compound; space group; theory; electronic density of states near the Fermi level (within about 0.2 eV) [states/eV per atom]
HfNbC; Pmn21, No. 31; BEEF-vdW; 0.410